{"formula": "Pt12CuAu5", "sg": "No. 157", "xc": "r2SCAN", "net magnetization [μB per atom]": 0.00}
{"formula": "ordered Ba0.2Ca0.8Te", "sg": "No. 12", "xc": "r2SCAN+rVV10", "net magnetization [μB per atom]": 0.00}
{"formula": "Bi8Ge6O23", "sg": "No. 1", "xc": "r2SCAN+rVV10", "net magnetization [μB per atom]": 0.00}
{"formula": "Mg2Ni3Pt", "sg": "No. 166", "xc": "r2SCAN", "remark": "the magnetic order is undecided", "net magnetization [μB per atom]": 0.17}
{"formula": "AlPH4Cl4", "sg": "No. 62", "xc": "r2SCAN+rVV10", "net magnetization [μB per atom]": 0.00}
{"formula": "YBiO4", "sg": "No. 15", "xc": "r2SCAN+rVV10", "net magnetization [μB per atom]": 0.00}
{"formula": "PrN2", "sg": "No. 15", "xc": "r2SCAN", "remark": "4f moments left out", "net magnetization [μB per atom]": 0.00}
{"formula": "Ta3Se", "sg": "No. 129", "xc": "r2SCAN+rVV10", "net magnetization [μB per atom]": 0.00}